formula; symmetry; case; theory; remark; harmonic average of the effective mass of holes over crystal directions [mₑ]
Sr2ZnN2; No. 139; +0.75% biaxial strain in the (001) plane; vdW-DF-C09; doubtful; 0.749